Calculated properties

Within rev-vdW-DF2, O adatom on Mo(321) precovered with 10.8 F atoms per nm² (in-plane cell area 1.11 nm²) is found to have a minimum bond length from adsorbed-species oxygen to surface molybdenum of 1.99 Å.
The reaction SiH2CH3* + H* → SiH2* + CH4(g) (elimination from an adsorbed fragment; the group's CH3 leaves with the other site's H) at two bonded surface atoms (Ge-SiH2CH3 and Ge-H) on H-terminated Ge(110) except at the reaction site (A = 1.36 nm² per surface cell) was studied in RPBE//r²SCAN+rVV10 (remark: not checked against measurements; other bonds change too), where its ΔE_rxn (separated products) equals 0.76 eV, its ΔEr to the adsorbed product state, prior to desorption equals 0.84 eV and its E_des (product) equals -0.08 eV.
the reaction CH3OH* → CH3O* + H* on Ir(111) precovered with 3.9 CO per nm² (1.03 nm² cell) was studied in optB88-vdW//rev-vdW-DF2 (remark: the same calculation in rev-vdW-DF2 missed its lab check on clean surfaces' barriers; any barrier to entering the layer is left out), where its saddle-point energy with respect to the gaseous reactant equals 0.15 eV.
A substitutional Cr impurity at the Sn site in tetragonal rutile tin dioxide (charge +1, spin 1/2, about D2h symmetry, nucleus: Cr with 6 O at 1.89 to 1.90 Å, part of the defect and with the most spin) was studied in r²SCAN on HSE06 geometries (remark: the ground state is unsure), where its spin-up minus spin-down electron count in the atom's Voronoi cell equals 1.274 electrons.
Within optB88-vdW//rev-vdW-DF2, the reaction Ir(Me-amd)(CO)* → Ir(Me-amd)* + CO* on Si-terminated IrSi(011) (axes b < a < c) precovered with 15.3 Si per nm² (1.57 nm² cell, Me-amd: N,N'-dimethylacetamidinate) (remark: the same calculation in rev-vdW-DF2 missed its lab check on clean surfaces' barriers; the surface itself rearranges; the layer rearranges into a higher form than its reference, and a lower one may exist; the layer is metastable) is found to have a reverse activation barrier from the separately adsorbed products of 0.84 eV.
Within r²SCAN+rVV10, N2 adsorbed on GaN(0001), with NH2 on three in four of the top Ga atoms and NH3 on the rest (coverage 0.95 per nm², intact) (remark: the slab has an unscreened polarization field) is found to have a Bader charge on the adsorbate (net, positive for electron loss) of -0.01 e and a VL shift upon adsorption of 0.00 eV.
Within DFT-r2SCAN, an O atom (bonded to 1 In and 2 Ga; 2.56 Å from the defect) at an O vacancy with one H 4.3 Å away (charge -1; as H on metal; the missing O was bonded to 1 In and 2 Ga; the metals nearest to the vacant site are Ga at 1.6 Å, Ga at 1.7 Å, In at 1.8 Å, Ga at 2.7 Å and Ga at 4.2 Å) in amorphous indium-gallium oxide (1:1 In:Ga) (remark: such values missed their lab check; a learned potential made the glass; metals trap two of the electrons, and in HSE06 such forms are almost never as stable as charge +1) is found to have an oxygen-17 quadrupolar coupling C_Q of 6.18 MHz and a quadrupolar asymmetry of 0.15.
The band of the rock of NH2 bonded to Si (the lower in wavenumber of 2 such; 2 modes per cell) at the reacting site after the step N-H* + HfCl4 → N-HfCl3* + HCl on (10-10) face of beta-Si3N4 carrying 4.5 NH2 sites and 4.5 NH sites per nm² (in-plane cell area of 1.3 nm²) was studied in DFT-PBEsol (remark: not checked against measurements; the product may have lower forms; less sure, as it couples to atoms that were held), where its integrated IR absorption intensity per cell, polarised along the surface normal equals 0.0 km/mol.
Within rev-vdW-DF2, adsorbed Al(CH3)3 on IrAl(110) (mixed Al/Ir termination, F precoverage 9.8 nm⁻²) (in-plane cell area 1.02 nm²) (remark: the surface itself rearranges; the layer rearranges into a higher form than its reference, and a lower one may exist; an adsorbed state may be short-lived; it may split as it lands; the layer has a lower arrangement that the search missed; the search may have missed a lower arrangement of the layer; may include a further rebuilding of the surface) is found to have a d_min(Al_ads-Al_surf) of 2.88 Å, a minimum bond length from adsorbed-species aluminum to surface iridium of 2.89 Å, a minimum bond length from adsorbed-species carbon to surface iridium of 2.22 Å and a longest Al–C bond in the adsorbed species of 2.38 Å.
Migration of the S interstitial in RhSi (rhodium silicide) (Pnma, no. 62) (via kick-out of Si by S, along the fastest direction [010], p(H2S) = p(H2) = 1 bar, assuming a dilute solution and no compound formation) was studied in PBEsol + harmonic transition-state theory on rescaled r²SCAN geometries and vibrations (remark: not checked against measurements), where its log₁₀[Φ/(atoms m⁻¹ s⁻¹)] at 100 °C equals -47.5, its log₁₀[Φ/(atoms m⁻¹ s⁻¹)] at 400 °C equals -17.5 and its log₁₀[Φ/(atoms m⁻¹ s⁻¹)] at 800 °C equals -3.5.
Within LAK on r²SCAN geometries, Zn2SnO4 (P4122) with 1.56% of the O atoms replaced by F (7.7×10²⁰ cm⁻³) (periodic neutral doping, mixed 3 Zn / 1 Sn neighbour shell, cell fixed at the r2SCAN lattice of the undoped host, site symmetry 1, no SOC) (remark: the same calculation in HSE06 missed its lab check; another form is close in energy, and other methods may prefer it) is found to have an optical band gap widening of the undoped host with the same number of electrons in the rigid-band model of 0.942 eV, a Drude effective mass of the dopant-free host with as many conduction electrons, modelled with rigid bands of 0.400 m₀ and an unscreened intraband plasma energy ħω_p of the dopant-free host with the Fermi level rigidly shifted to the same electron density of 1.63 eV.
Those unreacted O-H bonds that were held in place (7 per cell) around the step O-MoCl4* + AlEt3 → O-MoEtCl3* + AlEt2Cl (earlier: MoCl5 binds at O-H and loses Cl as HCl) on (101)-oriented alpha-cristobalite SiO2 with 4.9 Q3 Si-OH surface sites per nm² (in-plane cell area of 1.6 nm²) was studied in finite-field PBEsol (remark: not checked against measurements; another conformer than in r2SCAN+rVV10; each bond is taken as a local mode), where its summed IR stretch intensity (before the step, E ⊥ surface) equals 323 km/mol.
Within PBEsol ΔSCF on r²SCAN+rVV10 geometries, a Hf atom (bonded to 4 N, and to O of the surface) of intact adsorbed Hf(NEt2)4 on Al2O3 (amorphous, 7.2 surface OH per nm²) (adsorbate coverage of 0.45 per nm²) (remark: its lab check passed, but had no case like this; one small patch, and a learned potential made the glass; the surface is metastable, as it has a lower form; its calibration, in a metal, may not carry over; at best metastable, as a reacted form is lower; less sure for a transition metal in a compound) is found to have a binding energy Eb of the hafnium 4f7/2 level with respect to the vacuum level of the surface without adsorbates (calibrated to one measured line) of 19.22 eV.
the aqueous oxidation of the Ge-Ge bond of GeH3-GeH3 (a cluster model of germanium) by ClO⁻ (3 additional explicit water molecules, 1 M etchant, single-step oxidation) was studied in PBE0-D3(BJ)/SMD//B3LYP-D4 (remark: this method missed its lab check; only the oxidant's O transfer was searched, and its Cl transfer may be much faster; ωB97M-V's barriers for Ge and SiGe are far above those from measured etch rates), where its Gibbs free energy of activation ΔG‡ at 25 °C for the greatest climb from the reactants or any previously reached minimum equals 115.8 kJ/mol and its log10 of the pseudo-first-order Eyring rate constant per bond in s⁻¹ at 25 °C and 1 mol/L etchant equals -7.5.
Ni_i in amorphous GeS2 (net charge -1, Fermi energy at midgap, cell average over ground-state sites) was studied in DD-PBE0 on r²SCAN geometries (remark: not checked against measurements; a learned potential made the glass; the guest binds to a flaw of the glass in some cells; the glass settled further in some cells), where its incorporation energy relative to an isolated Ni atom equals -3.70 eV.
gaseous [AlF3]2 (name: aluminium trifluoride dimer) was studied in binary-encounter-Bethe (BEB) theory on Hartree-Fock orbitals with an ωB97M-V threshold (remark: this method missed its lab check; its ionization threshold is unsure), where its peak value of the total electron ionisation cross-section Q_ion equals 9.11 Å².